Within r²SCAN, V3Rh2Pt3 (Immm, orthorhombic) is found to have a field gradient Vzz (Rh) of -1.75 ×10²¹ V/m² and a field gradient's asymmetry (Rh) of 0.60.